crystal & space group & case & theory & result & measured \\
\hline
La₂O₂(O₂) & P2₁/m, no. 11 & no spin & r²SCAN0 & calculated minimum direct band gap 6.19 eV; ρ 5.92 g/cm3 & - \\
rock-salt HfN & Fm-3m & - & PBEsol & B0 286 GPa & bulk modulus 260 GPa \\